- CdI2-type magnesium diiodide: vdW-DF-cx bulk modulus K 19 GPa
- Co5Cu in Cm: MACE-MPA-0 (machine-learned potential) cell volume per atom 11.1 Å³ per atom
- wurtzite magnesium telluride, (11-20) surface, slab thickness = 16.0 Å: HSE theoretical lowest direct band-gap energy E_dir 3.407 eV [experiment: bulk MgTe (β, wurtzite, P63mc): band gap = 3.49 eV (direct)]
- CSi3 in P3m1, (11-20) surface, 5.1 Å film: PW91 (remark: doubtful: it includes the strain energy of another functional's geometry) surface energy per unit area 0.96 J/m2
- ZrWN2 in P-6: GGA-PBE formation enthalpy -1.00 eV atom⁻¹
- Zr2Pt2SeS7, sheet: GGA-PBEsol (remark: doubtful) E_vac − E_VBM 6.23 eV
- β-YPS in C2/m: r2SCAN+D3(BJ)-ATM theoretical widest DOS gap near the Fermi level EF 5.477 eV, theoretical ε(lowest unoccupied) − ε(highest occupied) 5.477 eV
- InGaAlP3 in Cm, neutral missing gallium atom (V(Ga)), 36-atom cell, chemical potentials of the pure elements: LDA (remark: doubtful: it includes the strain energy of another functional's geometry) ΔEf 4.77 eV